First-principles data

crystal & symmetry & method & result \\
\hline
C$_{13}$H$_{20}$ClGaN$_2$O$_2$ & P-1, triclinic & r2SCAN+rVV10 & number of electrons in occupied 4p states per Ga atom 0.9; occupied Ga 4p band centre relative to the VBM -4.79 eV; number of electrons in occupied 2p states per C atom 2.8; occupied C 2p band centre relative to the VBM -5.05 eV; number of electrons in occupied 2p states per O atom 4.7; occupied O 2p band centre relative to the VBM -3.90 eV \\
EuYbInS$_4$ & Pnma, orthorhombic & r2SCAN+rVV10 & number of electrons in occupied 5d states per Eu atom 1.4; number of electrons in occupied 4f states per Eu atom 6.6; band center ε_4f − E$_F$ of occupied Eu states -0.54 eV; number of electrons in occupied 5d states per Yb atom 1.7; number of electrons in occupied 4f states per Yb atom 13.3; band center ε_4f − E$_F$ of occupied Yb states -1.20 eV \\
MoAl$_4$ & Cm, monoclinic & DFT (r2SCAN) & number of electrons in occupied 4d states per Mo atom 5.8; band center ε_4d − E$_F$ of occupied Mo states -1.92 eV; number of electrons in occupied 3p states per Al atom 2.0; band center ε_3p − E$_F$ of occupied Al states -3.66 eV \\
La3Ni2Pt2Ge4 & Immm & DFT (r2SCAN) & number of electrons in occupied 5d states per La atom 2.0; band center ε_5d − E$_F$ of occupied La states -2.71 eV; number of electrons in occupied 4f states per La atom 0.2; band center ε_4f − E$_F$ of occupied La states -1.91 eV; number of electrons in occupied 3d states per Ni atom 8.9; band center ε_3d − E$_F$ of occupied Ni states -1.91 eV \\
NbIrIn & P-62m, hexagonal & DFT (r2SCAN) & number of electrons in occupied 5p states per In atom 2.3; band center ε_5p − E$_F$ of occupied In states -3.90 eV \\
MgCo$_6$AsP$_3$ & Amm2, orthorhombic & DFT (r2SCAN) & number of electrons in occupied 3p states per P atom 3.8; band center ε_3p − E$_F$ of occupied P states -5.57 eV \\
YInO$_3$ & R-3c, rhombohedral & DFT (r2SCAN) & number of electrons in occupied 4d states per Y atom 1.2; occupied Y 4d band centre relative to the VBM -2.32 eV; number of electrons in occupied 5s states per In atom 0.5; occupied In 5s band centre relative to the VBM -4.87 eV; number of electrons in occupied 5p states per In atom 0.7; occupied In 5p band centre relative to the VBM -2.98 eV \\
InNpO$_4$ & Cmmm, orthorhombic & r2SCAN+U & number of electrons in occupied 5f states per Np atom 3.6; occupied Np 5f band centre relative to the VBM -1.64 eV; number of electrons in occupied 2p states per O atom 4.7; occupied O 2p band centre relative to the VBM -3.08 eV \\
Ba$_2$In$_2$O$_5$ & Pmm2, orthorhombic & DFT (r2SCAN) & number of electrons in occupied 2p states per O atom 5.1; occupied O 2p band centre relative to the VBM -1.86 eV \\
La$_6$Rh$_2$N & P2$_1$/c, monoclinic & DFT (r2SCAN) & number of electrons in occupied 2p states per N atom 3.9; band center ε_2p − E$_F$ of occupied N states -3.20 eV \\
TaIr$_3$In$_2$ & P4/mmm, tetragonal & DFT (r2SCAN) & number of electrons in occupied 5d states per Ta atom 3.8; band center ε_5d − E$_F$ of occupied Ta states -3.48 eV; number of electrons in occupied 5d states per Ir atom 8.1; band center ε_5d − E$_F$ of occupied Ir states -3.00 eV; number of electrons in occupied 5s states per In atom 1.0; band center ε_5s − E$_F$ of occupied In states -7.20 eV \\
Fe2MnSi & P4/mmm & DFT (r2SCAN) & number of electrons in occupied 3d states per Fe atom 6.8; band center ε_3d − E$_F$ of occupied Fe states -2.57 eV; number of electrons in occupied 3d states per Mn atom 5.9; band center ε_3d − E$_F$ of occupied Mn states -2.26 eV; number of electrons in occupied 3p states per Si atom 3.2; band center ε_3p − E$_F$ of occupied Si states -4.56 eV \\
FeCo$_5$Al$_6$ & Cmmm, orthorhombic & DFT (r2SCAN) & number of electrons in occupied 3d states per Fe atom 7.2; band center ε_3d − E$_F$ of occupied Fe states -1.42 eV; number of electrons in occupied 3d states per Co atom 8.1; band center ε_3d − E$_F$ of occupied Co states -1.89 eV; number of electrons in occupied 3p states per Al atom 2.3; band center ε_3p − E$_F$ of occupied Al states -4.30 eV \\
MgCd3Te4 & I-42m & r2SCAN+rVV10 & number of electrons in occupied 4d states per Cd atom 10; occupied Cd 4d band centre relative to the VBM -8.13 eV; number of electrons in occupied 5s states per Te atom 1.9; occupied Te 5s band centre relative to the VBM -10.58 eV; number of electrons in occupied 5p states per Te atom 5.1; occupied Te 5p band centre relative to the VBM -1.82 eV \\
Mg$_2$Pd$_5$Zn & Pbam, orthorhombic & DFT (r2SCAN) & number of electrons in occupied 4d states per Pd atom 9.6; band center ε_4d − E$_F$ of occupied Pd states -2.64 eV; number of electrons in occupied 3d states per Zn atom 10; band center ε_3d − E$_F$ of occupied Zn states -6.96 eV \\
CaRu$_2$Ga$_2$C & P4/mmm, tetragonal & DFT (r2SCAN) & number of electrons in occupied 2p states per C atom 3.1; band center ε_2p − E$_F$ of occupied C states -4.90 eV \\
Cs$_2$TlUCl$_6$ & Pmmn, orthorhombic & r2SCAN+U & number of electrons in occupied 5p states per Cs atom 6.0; occupied Cs 5p band centre relative to the VBM -9.48 eV; number of electrons in occupied 6s states per Tl atom 1.9; occupied Tl 6s band centre relative to the VBM -5.34 eV; number of electrons in occupied 6p states per Tl atom 0.7; number of electrons in occupied 6d states per U atom 1.7 \\
Rb$_3$Tl$_4$Cl$_8$ & C2/m, monoclinic & r2SCAN+rVV10 & number of electrons in occupied 4p states per Rb atom 6.0; occupied Rb 4p band centre relative to the VBM -9.93 eV; number of electrons in occupied 6s states per Tl atom 1.8; occupied Tl 6s band centre relative to the VBM -4.01 eV; number of electrons in occupied 6p states per Tl atom 0.8; number of electrons in occupied 3p states per Cl atom 5.6 \\
SrPtIn$_3$ & I4mm, tetragonal & DFT (r2SCAN) & number of electrons in occupied 5d states per Pt atom 9.2; band center ε_5d − E$_F$ of occupied Pt states -3.07 eV; number of electrons in occupied 5s states per In atom 1.2; band center ε_5s − E$_F$ of occupied In states -5.58 eV; number of electrons in occupied 5p states per In atom 2.2; band center ε_5p − E$_F$ of occupied In states -2.86 eV \\
Pb$_3$Te$_2$I$_2$ & C2/m, monoclinic & r2SCAN+rVV10 & number of electrons in occupied 6s states per Pb atom 2.0; occupied Pb 6s band centre relative to the VBM -7.53 eV; number of electrons in occupied 6p states per Pb atom 1.7; number of electrons in occupied 5s states per Te atom 1.8; occupied Te 5s band centre relative to the VBM -10.47 eV; number of electrons in occupied 5p states per Te atom 4.4 \\
Sb$_2$AsP & Pm, monoclinic & r2SCAN+rVV10 & number of electrons in occupied 5s states per Sb atom 1.8; band center ε_5s − E$_F$ of occupied Sb states -9.40 eV; number of electrons in occupied 5p states per Sb atom 2.9; band center ε_5p − E$_F$ of occupied Sb states -4.17 eV; number of electrons in occupied 4s states per As atom 1.8; band center ε_4s − E$_F$ of occupied As states -11.26 eV \\
Pr6Si4S17 & P-1 & DFT (r2SCAN) & number of electrons in occupied 5d states per Pr atom 1.7; number of electrons in occupied 3p states per Si atom 2.2; number of electrons in occupied 3p states per S atom 4.7; occupied S 3p band centre relative to the VBM -2.06 eV \\
Sr2RhAu3Ge4 & P-4m2 & DFT (r2SCAN) & number of electrons in occupied 4p states per Ge atom 3.1; band center ε_4p − E$_F$ of occupied Ge states -3.37 eV \\
LiPdCl$_4$ & P-1, triclinic & r2SCAN+rVV10 & number of electrons in occupied 4d states per Pd atom 8.4; occupied Pd 4d band centre relative to the VBM -3.21 eV; number of electrons in occupied 3p states per Cl atom 5.4; occupied Cl 3p band centre relative to the VBM -2.56 eV \\